DFT results

formula, space group, case, theory, high-frequency dielectric constant ε_∞ in the independent-particle approximation
SrHgO2, C2/c, "gap: HSE06, wavelength: 589, thickness: 500", r²SCAN with independent particles and HSE06's gap, 3.78
RbInH2, "Cmcm, orthorhombic", "gap: HSE06, wavelength: 589, thickness: 500", r²SCAN with independent particles and HSE06's gap, 5.37
Cu6TaVS8, "F-43m, cubic", "gap: HSE06, wavelength: 589, thickness: 500", r²SCAN with independent particles and HSE06's gap, 6.56
Fe3VO6, "R3, rhombohedral", "gap: HSE06, wavelength: 589, thickness: 500", r²SCAN+U with independent particles and HSE06's gap, 5.96
Li2CoSiO4, "I-42m, tetragonal", "gap: HSE06, wavelength: 589, thickness: 500", r²SCAN+U with independent particles and HSE06's gap, 2.88
thortveitite-type Mn2V2O7, -, "gap: HSE06, wavelength: 589, thickness: 500", r²SCAN+U with independent particles and HSE06's gap, 5.44
Rb2Sc2SnSe5, "P21/m, monoclinic", "gap: HSE06, wavelength: 589, thickness: 500", r²SCAN+rVV10 with independent particles and HSE06's gap, 6.69
Na2CaH4, "Cmmm, orthorhombic", "gap: G0W0, wavelength: 589, thickness: 500", r²SCAN with independent particles and G0W0's gap, 2.63